Q: What does RPBE//rev-vdW-DF2 give for the reaction RhCl(PF3)2* → RhCl(PF3)* + PF3* on Rh(211) precovered with 4.5 Si per nm² (1.78 nm² cell) (remark: a bond is so stretched that an adsorbate may be little more than its pieces; it may split as it lands; no saddle, as the path falls straight to the products; further bonds break past the saddle)?
A: The maximum energy along the proposed reaction path, relative to the adsorbed reactant is 0.25 eV.

Q: What does r2SCAN+rVV10 give for an O atom (in C9H21O3Ti; bonded to C and Ti; accepting an H bond from O; one of 3 alike) of the adsorbed product of the step O-H* + Ti(OiPr)4 → O-Ti(OiPr)3* + iPrOH on hydroxylated wurtzite ZnO(10-10) (OH_t 3.0 nm⁻², OH_br 3.0 nm⁻², H2O 3.0 nm⁻²) (areal coverage of 0.75 per square nanometer) (remark: the product may have lower forms)?
A: The O–C bond length is 1.43 Å, the O–Ti bond length is 1.88 Å, the acceptor···H separation in the H bond accepted from O–H is 1.70 Å and the z coordinate relative to the highest non-hydrogen atom of the slab without adsorbate is 2.2 Å.

Q: What does r2SCAN give for an O atom (bonded to 1 In, 1 Ga and 1 Zn; 3.83 Å from the defect) at an O vacancy (charge +2; the missing O was bonded to 2 Ga and 2 Zn; nearest metals Ga at 2.0 Å, Zn at 2.4 Å, Ga at 2.8 Å, Zn at 2.9 Å and Zn at 3.3 Å) in amorphous 1:4:1 indium-gallium-zinc oxide (remark: such values missed their lab check; a learned potential made the glass)?
A: The electric quadrupole coupling constant C_Q of the O-17 nucleus is 6.40 MHz and the asymmetry parameter of the nuclear quadrupole interaction is 0.45.

Q: What does r2SCAN on r2SCAN+rVV10 geometries give for 2H-MoS2 (P63/mmc) substitutionally doped with titanium to 7.7×10²⁰ cm⁻³ (4.17% of the molybdenum sites) (layered bulk, periodic dopants (q = 0), undoped r2SCAN+rVV10 cell, w/o SOC) (remark: not checked against measurements; its carriers just fill a band of the ordered array, and might be free in a random alloy)?
A: The calculated doped-minus-undoped band gap difference using the host-like band edges is -0.087 eV.

Task: estimate the r2SCAN result for a Ga atom (with a share of the trapped electrons; neighbours O at 1.83, 1.94 and 1.98 Å; nearest metal In at 2.72 Å; 3.02 Å from the defect) at an O vacancy (charge 0; the missing O was bonded to 2 In, 1 Ga and 1 Zn; nearest metals In at 2.3 Å, In at 2.4 Å, Zn at 2.5 Å, Ga at 3.0 Å and Zn at 3.2 Å) in amorphous In-Ga-Zn oxide (In:Ga:Zn = 2:1:3) (remark: not checked against measurements; a learned potential made the glass; with the core hole its sign may differ).
Answer: initial-state contribution to the Ga 1s binding energy shift from the average over Ga atoms in the defect-free film 0.23 eV and change in the atom's initial-state Ga 1s binding energy on introducing the defect 0.18 eV

Task: estimate the PBE0-D3(BJ)/SMD//B3LYP-D4 result for the aqueous cleavage of the Sn-O bond of SnF3-OSn(OH)3 (a cluster model of SnO2) by HF (3 further explicit waters, etchant at 1 mol/L, a path on which the metal first binds the new group) (remark: this method missed its lab check; the change with temperature is unreliable; the metal has fewer neighbors than in many solids, so may react far more easily than its film; the metal may hold too few waters; ωB97M-V's barriers on metals are below measured ones; forms with a further bridge, which can be much lower, were left out).
Answer: log10 of the Eyring rate constant per bond (s⁻¹) at 80 °C and 1 M etchant 3.2

Task: estimate the ωB97M-V/SMD//B3LYP-D4 with no outer waters result for the aqueous conversion of [Sc(HSO4)(H2O)6]²⁺ (capped octahedral, singlet, ligand bound by 1 sulfuryl O, protonated at sulfuryl O) to [Sc(HSO4)(H2O)7]²⁺ (dodecahedral, singlet, ligand bound by 1 sulfuryl O, protonated at sulfuryl O) (balanced by liquid water; ligand, in any protonation state: sulfate) (remark: not checked against measurements).
Answer: standard free energy change ΔG° at 25 °C 3.5 kJ mol⁻¹

Task: estimate the r2SCAN-D4/SMD//B3LYP-D4 result for aqueous Si-O scission with HF as the etching species (SiH(GeH3)2-OH cluster for SiGe) (3 extra explicit H2O, [etchant] = 1 M, associative pathway) (remark: this method missed its lab check; the change with temperature is unreliable).
Answer: log10 of the Eyring rate constant per bond (s⁻¹) at 80 °C and 1 M etchant 3.8